Computed values

r2SCAN on r2SCAN+rVV10 geometries predicts that an O atom (in C4H10AlO4; bonded to 2 O) of the adsorbed product of the step O-AlMe(OiPr)* + O3 → O-AlMe(OCMe2-OOOH)* (earlier: AlMe2(OiPr) monomer binds at O-H and loses Me as CH4) on α-cristobalite SiO2(101) with 4.9 single silanols per nm² (coverage 0.61 per nm²) (remark: the product may have lower forms) has a ground-state q_Bader(O) of -0.07 e.